Calculated properties

compound & case & method & remark & result \\
\hline
amorphous oxide with a metal composition of In:Ga:Zn = 3:1:2 & O atom (neighbours Ga at 1.82 Å (which has 4 O), Zn at 2.00 Å (3 O), In at 2.11 Å (5 O), Zn at 2.24 Å (6 O); 2.41 Å from the defect) at an O vacancy holding one H (charge -1; as H on metal; the missing O was bonded to 1 In and 2 Zn; nearest metals Zn at 1.8 Å, In at 1.9 Å, Zn at 1.9 Å, In at 3.1 Å and Ga at 3.5 Å) & HSE06 ΔSCF on r2SCAN geometries & not checked against measurements; a learned potential made the glass; it may ionize in a larger cell; metals trap two of the electrons, and in HSE06 such forms are almost never as stable as charge +1; without the cell's charged background, about 0.2 eV higher per unit of positive charge & O 1s binding energy relative to the average for oxygen in the defect-free film -0.19 eV \\
a-InGaO (In:Ga = 1:2) & O atom (neighbours Ga at 1.86 Å (which has 4 O), Ga at 1.89 Å (5 O), In at 2.10 Å (5 O); 2.72 Å from the defect) at an O vacancy (charge 0; the missing O was bonded to 2 Ga; nearest metals Ga at 1.6 Å, Ga at 1.7 Å, Ga at 2.6 Å, In at 3.3 Å and In at 3.5 Å) & LAK ΔSCF on r2SCAN geometries & not checked against measurements; a learned potential made the glass & O 1s binding energy relative to the average for oxygen in the defect-free film 0.12 eV \\
bare zinc-blende ZnS(110) & O atom (bonded to C, and to Zn of the surface) of intact adsorbed acetic acid, adsorbate coverage of 0.82 per nm² & r2SCAN ΔSCF on r2SCAN+rVV10 geometries & not checked against measurements & EB(O 1s) − EB(O 1s, O bonded to C in AcOH gas) -0.11 eV; initial-state contribution to the oxygen 1s chemical shift from oxygen bonded to carbon in AcOH vapour 1.71 eV; screening contribution to the O 1s binding energy shift with respect to O bound to C in gaseous AcOH -1.82 eV \\
amorphous InGaZnO4 & O atom (of a hydroxyl; neighbours In at 2.10 Å (which has 6 O), In at 2.14 Å (5 O); H at 0.995 Å; 1.0 Å from the defect) at interstitial H (charge +1; as a hydroxyl; nearest metals Zn at 2.6 Å, In at 2.6 Å, Ga at 2.6 Å, In at 2.7 Å and Zn at 2.8 Å) & r2SCAN ΔSCF & a learned potential made the glass; includes a lasting rearrangement of the glass; without the cell's charged background, about 0.2 eV higher per unit of positive charge & O 1s binding energy relative to the average for oxygen in the defect-free film 0.44 eV \\
a-GaZnO (Ga:Zn = 5:1) & O atom (neighbours Ga at 1.88 Å (which has 5 O), Ga at 1.90 Å (4 O), Ga at 1.98 Å (6 O), Zn at 2.48 Å (4 O); 2.59 Å from the defect) at interstitial H (charge -1; as H on metal; nearest metals Zn at 1.7 Å, Ga at 1.7 Å, Zn at 2.5 Å, Ga at 2.9 Å and Ga at 3.1 Å) & LAK ΔSCF on r2SCAN geometries & not checked against measurements; a learned potential made the glass; usually not the lowest form at this charge; without the cell's charged background, about 0.2 eV higher per unit of positive charge & O 1s binding energy relative to the average for oxygen in the defect-free film -1.11 eV \\
amorphous oxide with a metal composition of In:Ga:Zn = 3:2:1 & O atom (neighbours Ga at 1.82 Å (which has 4 O), Ga at 1.88 Å (5 O), In at 2.10 Å (6 O); 3.42 Å from the defect) at an O vacancy holding two H (charge 0; as two H on metals; the missing O was bonded to 3 In and 1 Ga; nearest metals In at 2.1 Å, Ga at 2.2 Å, In at 2.4 Å, In at 2.4 Å and Ga at 3.7 Å) & HSE06 ΔSCF on r2SCAN geometries & not checked against measurements; a learned potential made the glass & O 1s binding energy relative to the average for oxygen in the defect-free film -0.89 eV \\
clean 4H-SiC (112̄0) & O atom (bonded to H and C, and to Si of the surface) of intact adsorbed MeOH, adsorbate coverage of 0.93 per nm² & HSE06 ΔSCF on r2SCAN+rVV10 geometries & not checked against measurements; at best metastable, as a reacted form is lower & shift in oxygen 1s binding energy from that of oxygen bonded to hydrogen and carbon in methanol vapour 0.12 eV \\
SiO2 on Si(110) & O atom (bonded to 2 Si at 1.61 to 1.62 Å with an angle of 138°; 2.2 Å from the defect's centre; 1.8 Å into the amorphous SiO2 from the interface) at a Si dangling bond (backed by two O and one Si) with added Cl (charge 0; 1.8 Å into the amorphous SiO2 from the interface) in a stack & HSE06 ΔSCF & atoms' shifts narrowly missed their lab check; one small model of the interface & O 1s binding energy shift with respect to the same atom without the defect 0.19 eV \\